Calculated properties

Q: What does r²SCAN+rVV10 give for tetrakis(tert-butoxo)hafnium adsorbed on a full inhibitor layer of bis(dimethylamino)dimethylsilane (bound by SiMe2(NMe2)2 → SiC6H17N2* + ½ H2; 1.9 per nm²) on Ru(0001) (clean surface) (supercell area of 1.57 nm²) (remark: not checked against measurements)?
A: The molecular ΔE<sub>ads</sub> (negative for binding) is -0.94 eV.

Q: What does optB88-vdW//r²SCAN+rVV10 give for bis(tert-butylimido)bis(dimethylamido)molybdenum adsorbed on a full inhibitor layer of 3-hexyne (bound by hexyne → C6H9* + ½ H2; 3.4 per nm²), less one molecule per cell, on W(110) (clean surface) (supercell area of 1.48 nm²) (remark: not checked against measurements)?
A: The molecular ΔE<sub>ads</sub> (negative for binding) is -1.16 eV.

Task: estimate the optB88-vdW//r²SCAN+rVV10 result for tetrakis(ethylmethylamido)hafnium adsorbed on amorphous HfO<sub>2</sub> film surface with an areal OH density of 6.7/nm² (supercell area of 1.19 nm²) (remark: not checked against measurements; a lower, reacted state exists; crowded by its periodic images; includes a rearrangement of the surface; one patch of a glass that a learned potential made).
Answer: molecular ΔE<sub>ads</sub> (negative for binding) -2.23 eV

Q: What does r²SCAN+rVV10 give for bis(ethylcyclopentadienyl)ruthenium adsorbed on a full inhibitor layer of pivalic acid (bound by tBuCOOH → C5H9O2* + ½ H2; 3.4 per nm²), less one molecule per cell, on Cu(111) (clean surface) (supercell area of 1.48 nm²) (remark: not checked against measurements; the inhibitors move aside, over an unknown barrier)?
A: The molecular ΔE<sub>ads</sub> (negative for binding) is -0.82 eV.

Q: What does rev-vdW-DF2//r²SCAN+rVV10 give for tetrakis(dimethylamido)hafnium adsorbed on a full inhibitor layer of pyridine (bound by pyridine → C5H4N* + ½ H2; 4.5 per nm²), less one molecule per cell, on bare TiN(100) (1.78 nm² cell) (remark: not checked against measurements; its electronic state is in doubt)?
A: The molecular ΔE<sub>ads</sub> (negative for binding) is -0.59 eV.

Q: What does ωB97M-V//r²SCAN+rVV10 give for NH3 adsorbed on a full inhibitor layer of bis(dimethylamino)dimethylsilane (bound by SiMe2(NMe2)2 + H* → SiC4H12N* + C2H7N; 0.7 per nm²) on SiOCH model surface of methylated a-SiO<sub>2</sub> (2.8 Si-CH<sub>3</sub>/nm², 1.4 OH/nm²) (supercell area of 1.45 nm²) (remark: r2SCAN+rVV10 missed its lab check on layers' densities and losses; one patch of a glass that a learned potential made; the slab may have a lower form)?
A: The molecular ΔE<sub>ads</sub> (negative for binding) is -0.36 eV.

Task: estimate the r²SCAN+rVV10 result for Mo(C6H6)2 adsorbed on a full inhibitor layer of aniline (bound by aniline + OH* → C6H6N* + H2O; 4.5 per nm²), less one molecule per cell, on amorphous Al<sub>2</sub>O<sub>3</sub> film surface with an areal OH density of 7.2/nm² (supercell area of 1.11 nm²) (remark: not checked against measurements; a structure isn't fully relaxed; one patch of a glass that a learned potential made; the slab has a lower form).
Answer: molecular ΔE<sub>ads</sub> (negative for binding) -0.68 eV

Task: estimate the optB88-vdW//r²SCAN+rVV10 result for Mo(CO)6 adsorbed on a full inhibitor layer of acetic acid (bound by AcOH + NH2* → C2H3O2* + NH3; 4.3 per nm²) on amorphous Si3N4 with 4.3 NH2 and 4.3 NH per nm² (1.16 nm² cell) (remark: not checked against measurements; one patch of a glass that a learned potential made; the slab has a lower form).
Answer: molecular ΔE<sub>ads</sub> (negative for binding) -0.78 eV

Q: What does optB88-vdW//r²SCAN+rVV10 give for TiCl4 adsorbed on a full inhibitor layer of bis(dimethylamino)dimethylsilane (bound by SiMe2(NMe2)2 + H* → SiC4H12N* + C2H7N; 2.0 per nm²) on amorphous TiO2 with 4.1 OH per nm² (1.46 nm² cell) (remark: not checked against measurements; one patch of a glass that a learned potential made)?
A: The molecular ΔE<sub>ads</sub> (negative for binding) is -0.74 eV.

Task: estimate the r²SCAN+rVV10 result for tricarbonyl(trimethylenemethane)ruthenium adsorbed on a full inhibitor layer of aniline (bound by aniline + OH* → C6H6N* + H2O; 3.9 per nm²) on amorphous Ta<sub>2</sub>O<sub>5</sub> film surface with an areal OH density of 4.7/nm² (supercell area of 1.27 nm²) (remark: not checked against measurements; one patch of a glass that a learned potential made; the slab has a lower form).
Answer: molecular ΔE<sub>ads</sub> (negative for binding) -0.57 eV

Task: estimate the rev-vdW-DF2//r²SCAN+rVV10 result for H2 adsorbed on a full inhibitor layer of acetylacetone (enol) (bound by Hacac → C5H7O2* + ½ H2; 3.3 per nm²) on Mo(110) (clean surface) (supercell area of 1.54 nm²) (remark: r2SCAN+rVV10 missed its lab check on layers' densities and losses).
Answer: molecular ΔE<sub>ads</sub> (negative for binding) -0.06 eV

Task: estimate the HSE06-D3(BJ)//r²SCAN+rVV10 result for MoO2Cl2 adsorbed on a full inhibitor layer of bis(dimethylamino)dimethylsilane (bound by SiMe2(NMe2)2 + H* → SiC4H12N* + C2H7N; 2.3 per nm²) on hydroxylated monoclinic ZrO2(-111), with 4.5 bridging OH per nm² (1.33 nm² cell) (remark: not checked against measurements; the reference layer relaxed to a lower form).
Answer: molecular ΔE<sub>ads</sub> (negative for binding) -0.46 eV

Q: What does ωB97M-V//r²SCAN+rVV10 give for trimethoxy(propyl)silane adsorbed on amorphous WO3 with 4.1 OH per nm² (a model of tungsten's native oxide) (1.46 nm² cell) (remark: not checked against measurements; one patch of a glass that a learned potential made)?
A: The molecular ΔE<sub>ads</sub> (negative for binding) is -1.26 eV.

Q: What does r²SCAN+rVV10 give for WCl5 adsorbed on Co(0001) (clean surface) (supercell area of 0.84 nm²) (remark: its electronic state is in doubt)?
A: The molecular ΔE<sub>ads</sub> (negative for binding) is -4.16 eV.